First-principles data

formula & space group & system & theory & result \\
\hline
Sn4S6SeTe & R3m & - & PET-OMat-S (machine-learned potential) & volume 26 Å³ per atom \\
Ni4SnSiO8 & F-43m & - & PBEsol+SOC & largest spin moment on one atom 1.540 μB; largest orbital moment on one atom, in size 0.142 μB \\
orthorhombic Fe$_2$CoNiGe$_8$ & Immm & - & PET-OMat-S (machine-learned potential) & volume 17 Å³ per atom \\
normal spinel MgAl$_2$O$_4$ & - & substitutional copper on the magnesium site, dopant: Cu, 25% & rSCAN & net spin moment of the cell 1 μB; largest spin moment on one atom 0.709 μB \\
tetragonal Na$_2$GaBO$_4$ & I$\bar{4}$ & - & MACE-MPA-0 (machine-learned potential) & formation energy -2.1 eV per atom \\
monoclinic Cu$_2$CdGeS$_3$Te & Cm & - & PBEsol & formation energy -0.3 eV per atom \\
monoclinic W3ReS2Se6 & Pm, No. 6 & Ta at the W position (site 2 of 3), 1/6 substitution & r2SCAN+D3(BJ) & lattice constant a 5.676 Å; lattice constant b 3.293 Å; lattice constant c 12.60 Å; mean distance from the doped site to its 6 nearest neighbours 2.504 Å; change in volume per atom -0.733 % \\
tetragonal YZr$_4$Ru$_5$ & P4/mmm & - & PBEsol & bulk modulus 178 GPa \\
monoclinic Sc4IrBi2 & C2/c, No. 15 & Pt at the Ir position, 1/4 substitution & PBEsol & substitution energy -0.4 eV \\
monoclinic Zr$_8$N$_2$O$_3$ & C2/m & substitutional bismuth on the zirconium site (next to 1 N and 3 O), site fraction 1/16 & r²SCAN & density of states within about 0.4 eV of the Fermi level 0.430 states/eV per atom \\
Ti2AlC & R-3m & neutral Ti vacancy, 28-atom cell, from the pure elements & r²SCAN & formation energy 5.1 eV \\
MgCdSSe & P3m1 & neutral H interstitial, 48-atom cell & r²SCAN & largest shift of a host atom 0.517 Å \\